Calculated properties

Calculations on a Mo-for-Fe substitution (8-fold site) in Fe4Ti3V (space group P4/mmm, no. 123) (substituted fraction x = 1/16) with MACE-MPA-0 (machine-learned potential) yield a substitution energy of 0.97 eV.